r2SCAN, with independent particles predicts that Mo4Al3Ge5 (molybdenum aluminum germanide) (P3_212, trigonal) has an extinction coefficient k of the film at 365 nm of 2.39 and a film refractive index at 365 nm of 3.86.
r2SCAN, with independent particles gives Ta2WCN2 (P3m1, trigonal) an extinction coefficient k of the film at 365 nm of 1.91 and a film refractive index at 365 nm of 4.03.
r2SCAN with the gap of HSE06, with independent particles predicts that Ag2Ti4O9 (silver titanium oxide) (P-3c1, trigonal) has an extinction coefficient k of the film at 365 nm of 0.00 and a film refractive index at 365 nm of 2.87.
r2SCAN+rVV10, with independent particles gives ZrSiSe (zirconium silicon selenide) (P4/nmm, tetragonal) an extinction coefficient k of the film at 365 nm of 2.31 and a film refractive index at 365 nm of 3.32.
r2SCAN, with independent particles predicts that Ca3LaGe4 (Imm2) has an extinction coefficient k of the film at 365 nm of 2.70 and a film refractive index at 365 nm of 2.86.
r2SCAN with the gap of HSE06, with independent particles gives CuAlGe2P4 (I-4, tetragonal) an extinction coefficient k of the film at 365 nm of 1.60 and a film refractive index at 365 nm of 3.83.
r2SCAN+rVV10 with the gap of HSE06, with independent particles gives FeRuTe2Se2 (Pm, monoclinic) an extinction coefficient k of the film at 365 nm of 2.56 and a film refractive index at 365 nm of 4.18.
r2SCAN, with independent particles predicts that Sc2RuIr intermetallic (Fm-3m, cubic) has an extinction coefficient k of the film at 365 nm of 1.95 and a film refractive index at 365 nm of 3.36.